Computed values

crystal  space group  system  method  result  measured
F4 K1 Mn1 O2 Si1  No. 2  -  r2SCAN+U  density 2.71 g/cm³; energy above competing phases 79 meV/atom  -
Al2 Ge3 Mg3 P8  No. 81  -  r2SCAN  density 2.85 g/cm³; energy above competing phases 20 meV/atom; cohesive energy 3.67 eV/atom  -
CuAl3P2Se2  P-4m2  -  r2SCAN+rVV10  density 3.63 g/cm³; energy above competing phases 6 meV/atom; cohesive energy 4.21 eV/atom  -
lutetium carbodiimide  No. 167  -  r2SCAN  density 4.67 g/cm³; energy above competing phases -158 meV/atom; cohesive energy 6.39 eV/atom  -
Al1 Cu3 Te3  No. 62  -  r2SCAN  density 5.77 g/cm³; energy above competing phases 124 meV/atom; cohesive energy 3.31 eV/atom  -
Cu1 Mg6 Ni11 O18  No. 2  -  r2SCAN+U  density 5.73 g/cm³; energy above competing phases 17 meV/atom  -
O8 Si7 Sr24 Tc1  No. 6  -  r2SCAN+rVV10  density 4.14 g/cm³; cohesive energy 4.16 eV/atom  -
Hf1 O12 P3 V1  No. 148  -  r2SCAN  density 3.67 g/cm³; energy above competing phases 32 meV/atom; cohesive energy 5.92 eV/atom  -
Na2TaNbO4  Pmma  -  r2SCAN+rVV10  density 7.40 g/cm³; energy above competing phases -4 meV/atom; cohesive energy 6.10 eV/atom  -
zirconium monosilicide  No. 63  -  r2SCAN  density 5.25 g/cm³; energy above competing phases 178 meV/atom; cohesive energy 5.98 eV/atom; states at Fermi level 0.37 per eV per atom  ZrSi (FeB type, Pnma): density 5.65 g/cm³ (x-ray)
C1 Sc1 Ti1  No. 59  -  r2SCAN  density 3.81 g/cm³; cohesive energy 6.11 eV/atom; states at Fermi level 0.706 per eV per atom  -
In1 Lu1 Mg2 O10 P2  No. 14  -  r2SCAN+rVV10  density 4.79 g/cm³; cohesive energy 5.72 eV/atom  -
Cu1 La3 Se7 Sn1  No. 173  -  r2SCAN+rVV10  density 6.09 g/cm³; energy above competing phases -26 meV/atom; cohesive energy 4.92 eV/atom  density 6.1208 g/cm³ (hexagonal, calculated from X-ray cell)
As2 Ir12 Ta3  No. 21  -  r2SCAN  density 19.31 g/cm³; energy above competing phases 107 meV/atom; cohesive energy 7.29 eV/atom; states at Fermi level 0.43 per eV per atom  -
Ba7 Be1 Br48 Ca16  No. 8  -  r2SCAN0  density 3.43 g/cm³; energy above competing phases 40 meV/atom  -
As1 Se1 Ta4  No. 51  -  r2SCAN+rVV10  density 13.37 g/cm³; energy above competing phases 37 meV/atom; cohesive energy 7.01 eV/atom; states at Fermi level 0.33 per eV per atom  -
orthorhombic ruthenium diboride  -  -  r2SCAN  density 7.58 g/cm³; energy above competing phases -14 meV/atom; cohesive energy 6.54 eV/atom; states at Fermi level 0.18 per eV per atom  density 7.567 g/cm³ (X-ray)
Ge5 O14 Tl8  No. 167  -  r2SCAN  density 6.90 g/cm³; energy above competing phases -27 meV/atom; cohesive energy 4.21 eV/atom  -
Ga1 Mn1 N2  No. 115  -  r2SCAN  density 5.46 g/cm³; energy above competing phases 184 meV/atom; cohesive energy 4.35 eV/atom; states at Fermi level 0.21 per eV per atom  -
Zr15WO9N16  R3  -  r2SCAN  density 5.99 g/cm³; cohesive energy 7.10 eV/atom  -
Na1 Nd12 Te14  No. 51  NM calculation  r2SCAN+rVV10  density 6.58 g/cm³; states at Fermi level 0.466 per eV per atom  -
K3 S1 Sb1 Se3  No. 161  -  r2SCAN+rVV10  density 3.43 g/cm³; energy above competing phases 1 meV/atom; cohesive energy 3.13 eV/atom  -
Al1 Nb5 Sb2  No. 140  -  r2SCAN  density 8.30 g/cm³; energy above competing phases 15 meV/atom; cohesive energy 5.48 eV/atom; states at Fermi level 0.45 per eV per atom  -
Mg2CoNiIr2  Ama2  -  r2SCAN  density 10.50 g/cm³; energy above competing phases 29 meV/atom; cohesive energy 4.77 eV/atom; states at Fermi level 0.42 per eV per atom  -
As2 O9 Zn4  No. 14  -  r2SCAN  density 5.15 g/cm³; energy above competing phases 0 meV/atom; cohesive energy 4.02 eV/atom  -
CdBeSeS  Cc  -  r2SCAN+rVV10  density 4.75 g/cm³; energy above competing phases 88 meV/atom; cohesive energy 3.64 eV/atom  -
Au3 C4 Mo2 Ti3  No. 164  -  r2SCAN  density 10.70 g/cm³; energy above competing phases 41 meV/atom; cohesive energy 6.01 eV/atom; states at Fermi level 0.47 per eV per atom  -
Cs1 Ga8 Pt5  No. 127  -  r2SCAN  density 9.65 g/cm³; energy above competing phases 193 meV/atom; cohesive energy 4.12 eV/atom; states at Fermi level 0.37 per eV per atom  -
Bi12TiO20  I23  -  r2SCAN  density 8.96 g/cm³; energy above competing phases -8 meV/atom; cohesive energy 4.18 eV/atom  density 9.1 g/cm³ (sillenite, single crystal, pycnometry)
As4 Zr5  No. 193  -  r2SCAN  density 7.39 g/cm³; energy above competing phases 142 meV/atom; cohesive energy 5.55 eV/atom; states at Fermi level 0.60 per eV per atom  -
Ni2 Pt3 Ta4  No. 71  -  r2SCAN  density 17.39 g/cm³; energy above competing phases 63 meV/atom; cohesive energy 6.97 eV/atom; states at Fermi level 0.60 per eV per atom  -
Ge3 Ho3 Pd2  No. 63  -  r2SCAN  density 9.60 g/cm³; energy above competing phases 7 meV/atom; states at Fermi level 0.27 per eV per atom  -